First-principles data

Formula, Symmetry, Case, Theory, Lowest zone-center optical phonon frequency (negative if imaginary) [cm^-1]
AlCr2B, "P63/mmc, No. 194", "uniaxial ε_[11-20] = +1.6%, ε⊥ = 0", PBEsol, 112.8
Ru2Si3, "I4/mmm, No. 139", -, PBEsol, 115.1